β-ZrF₄(-111) surface, ligand transfer F* + AlCl(CH3)2 → Cl* + AlF(CH3)2, which hands Cl to a top Zr atom (originally bonded to 6 F), in-plane supercell area: 1.80 nm2
functional: r2SCAN+rVV10
d(Cl–Zr) of the new bond in the product: 2.33 Å